Li3AgS2 [Ibam] was studied in r2SCAN meta-GGA, where its ΔE(VB1–VB2) equals 0.44 eV. C24H24N4O4Si [P-1] was studied in r²SCAN+rVV10, where its ΔE(VB1–VB2) equals 0.01 eV. Within r2SCAN meta-GGA, cadmium pyroborate (Cd2B2O5) [P-1, no. 2] is found to have a ΔE(VB1–VB2) of 0.02 eV. Within r²SCAN+rVV10, Cs2SeI2Br4 [I4/mmm, no. 139] is found to have a ΔE(VB1–VB2) of 0.65 eV. C2H3N3O5SZn2 [Pnma] was studied in r²SCAN+rVV10, where its ΔE(VB1–VB2) equals 0.00 eV. Within r²SCAN+rVV10, C10H10BrClN2OS [P-1, no. 2] is found to have a ΔE(VB1–VB2) of 0.17 eV. Within r²SCAN+rVV10, TlPrP2Se6 [P2_1/c, no. 14] is found to have a ΔE(VB1–VB2) of 0.00 eV. Within r2SCAN meta-GGA, YNb3(PO4)6 [R3, no. 146] is found to have a ΔE(VB1–VB2) of 0.00 eV. Within r²SCAN+rVV10, Tl2NdPmSe4 [P2/m, no. 10] is found to have a ΔE(VB1–VB2) of 0.79 eV. TbDyO2Se [P3m1] was studied in r2SCAN meta-GGA, where its ΔE(VB1–VB2) equals 0.00 eV. C8H9N3O3 [P21] was studied in r²SCAN+rVV10, where its ΔE(VB1–VB2) equals 0.27 eV. RbLaSe2 [R-3m, no. 166] was studied in r²SCAN+rVV10, where its ΔE(VB1–VB2) equals 0.00 eV. Within r²SCAN+rVV10, Cs2PbBrCl3 [I4mm, no. 107] is found to have a ΔE(VB1–VB2) of 1.35 eV. C22H34O4 [P-1, no. 2] was studied in r²SCAN+rVV10, where its ΔE(VB1–VB2) equals 0.09 eV. LaThN2I [P21/m] was studied in r²SCAN+rVV10, where its ΔE(VB1–VB2) equals 0.16 eV. La3AsS6 [Cmc21] was studied in r²SCAN+rVV10, where its ΔE(VB1–VB2) equals 0.19 eV. Within r²SCAN+rVV10, CoTh6Cl15 [Im-3m] is found to have a ΔE(VB1–VB2) of 0.00 eV. AcS2 [P2_1/c, no. 14] was studied in r²SCAN+rVV10, where its ΔE(VB1–VB2) equals 0.00 eV. La3UO6Cl3 [P6_3/m, no. 176] was studied in r2SCAN meta-GGA, where its ΔE(VB1–VB2) equals 0.22 eV. Within r2SCAN meta-GGA, RbAuH4 [C2/c] is found to have a ΔE(VB1–VB2) of 0.14 eV. Within r2SCAN meta-GGA, MgZnO2 [Pna2_1, no. 33] is found to have a ΔE(VB1–VB2) of 0.00 eV. Within r²SCAN+rVV10, C9H18N4O5 [P2_1, no. 4] is found to have a ΔE(VB1–VB2) of 0.00 eV. Within r²SCAN+rVV10, KCdP [P4/nmm, no. 129] is found to have a ΔE(VB1–VB2) of 0.00 eV. Within r²SCAN+rVV10, C10H15N5O2 [P-1, no. 2] is found to have a ΔE(VB1–VB2) of 0.23 eV.